DFT results

Q: What does r²SCAN+rVV10 on rev-vdW-DF2 geometries give for an ordered monolayer of the phosphonic acid C10H6F17O3P (R-PO(OH)2 → RPO3H* + H*, R = 1H,1H,2H,2H-perfluorodecyl, H* on a surface anion) on bare monoclinic HfO2(001) (3.79 molecules per nm², 1 per cell) (remark: this kind of calculation missed its lab check; such changes were mostly too negative; includes a rearrangement of the surface)?
A: The WF shift vs. uncoated substrate (flat-band vacuum-level step) is 0.13 eV.

Task: estimate the rev-vdW-DF2 result for an ordered monolayer of the silanetriol C6H8O3Si (O-H* + R-Si(OH)3 → O-Si(OH)2R* + H2O, R = phenyl) on α-cristobalite SiO2(101) with 4.9 single silanols per nm² (4.9 molecules per nm², 2 per cell) (remark: this kind of calculation missed its lab check; such changes were mostly too negative; the silanes aren't cross-linked; includes a rearrangement of the surface).
Answer: WF shift vs. uncoated substrate (flat-band vacuum-level step) -0.57 eV

Q: What does BEEF-vdW on rev-vdW-DF2 geometries give for an ordered monolayer of the sulfonic acid C4H10O3S (R-SO3H → RSO3* + H*, R = butyl, H* on a surface anion) on clean (001) surface of monoclinic WO3 (surface density 3.69 molecules per nm², 2 in each cell) (remark: this kind of calculation missed its lab check; such changes were mostly too negative; protons moved, so the layer isn't quite the equation's product)?
A: The WF shift vs. uncoated substrate (flat-band vacuum-level step) is -0.95 eV.

Q: What does BEEF-vdW on rev-vdW-DF2 geometries give for an ordered monolayer of the phosphonic acid C6H7O3P (R-PO(OH)2 → RPO3H* + ½ H2, R = phenyl) on clean Ru(0001) (surface density 3.97 molecules per nm², 2 in each cell) (remark: this kind of calculation missed its lab check; such changes were mostly too negative)?
A: The work function shift ΔΦ on coating is -2.46 eV.

Task: estimate the rev-vdW-DF2 result for an ordered monolayer of the alcohol C12H26O (R-OH → RO* + H*, R = dodecyl, H* on a surface anion) on bare Cu2O(111) (3.23 molecules per nm², 1 per cell) (remark: this kind of calculation missed its lab check; such changes were mostly too negative; a non-stoichiometric surface may be more stable; protons moved, so the layer isn't quite the equation's product; includes a rearrangement of the surface).
Answer: WF shift vs. uncoated substrate (flat-band vacuum-level step) -1.93 eV

Q: What does rev-vdW-DF2 give for an ordered monolayer of the amine C12H27N (R-NH2 → RNH2*, R = dodecyl) on clean Mo(110) (surface density 3.58 molecules per nm², 1 in each cell) (remark: this kind of calculation missed its lab check; such changes were mostly too negative)?
A: The work function shift ΔΦ on coating is -2.32 eV.

Task: estimate the optB88-vdW on rev-vdW-DF2 geometries result for an ordered monolayer of the phosphonic acid C6H7O3P (R-PO(OH)2 → RPO3* + H2, R = phenyl) on clean Co(0001) (surface density 4.76 molecules per nm², 2 in each cell) (remark: this kind of calculation missed its lab check; such changes were mostly too negative; noisy by about 0.05 eV).
Answer: work function shift ΔΦ on coating -1.83 eV

Task: estimate the r²SCAN+rVV10 on rev-vdW-DF2 geometries result for an ordered monolayer of the phosphonic acid C6H7O3P (R-PO(OH)2 → RPO3* + H2, R = phenyl) on clean Cu(111) (surface density 4.55 molecules per nm², 2 in each cell) (remark: this kind of calculation missed its lab check; such changes were mostly too negative).
Answer: work function shift ΔΦ on coating -1.31 eV